Calculations on rhombohedral Rb2ScInBr6 [No. 148] with r2SCAN+rVV10 yield an energy separation between the two highest valence bands of 1.31 eV.
With r2SCAN+rVV10, we obtain for monoclinic C5H6BrClN4 [No. 15] an energy separation between the two highest valence bands of 0.00 eV.
Calculations on MgCdTe2 [Pmc21] with r2SCAN+rVV10 yield an energy separation between the two highest valence bands of 0.00 eV.
With r2SCAN+rVV10, we obtain for tetragonal Ag2CdSiSe4 [No. 121] an energy separation between the two highest valence bands of 0.00 eV.
Calculations on tetragonal Li2BaSiSe4 [No. 121] with r2SCAN+rVV10 yield an energy separation between the two highest valence bands of 0.39 eV.
With r2SCAN+rVV10, we obtain for Cs2PdI3Br [Amm2] an energy separation between the two highest valence bands of 0.08 eV.
Calculations on AgPdF3 [P21/m] with r2SCAN meta-GGA yield an energy separation between the two highest valence bands of 0.22 eV.
Calculations on AgMgBr3 [P-31m] with r2SCAN+rVV10 yield an energy separation between the two highest valence bands of 0.00 eV.
With r2SCAN+rVV10, we obtain for LiGaZrCl6 [P-31c] an energy separation between the two highest valence bands of 0.51 eV.
With r2SCAN meta-GGA, we obtain for triclinic K2IF5 [No. 2] an energy separation between the two highest valence bands of 0.42 eV.
Calculations on TlAgSn2Cl6 [P1] with r2SCAN+rVV10 yield an energy separation between the two highest valence bands of 0.22 eV.
With r2SCAN+rVV10, we obtain for lizardite Mg3Si2O5(OH)4 [No. 185] an energy separation between the two highest valence bands of 0.00 eV.